DFT results

Formula	Case	Theory	Remark	Incorporation energy of ½F2 into the O vacancy (initial charge 0, final charge +1, Fermi energy at the CBM, negative if exothermic) [eV]	Incorporation energy of ½F2 into the O vacancy (initial charge +2, final charge +1, Fermi energy at the CBM, negative if exothermic) [eV]
substitutional fluorine impurity (F_O) in an amorphous oxide of In and Zn in the atomic ratio 1:2	on a fourfold-coordinated O site with Zn (1.92, 1.99, 2.08 Å) and In (2.10 Å) neighbors in the pristine host	HSE06	a learned potential made the glass; not checked against measurements; one site in one model; a lower form of another sort isn't counted	-3.63	-3.31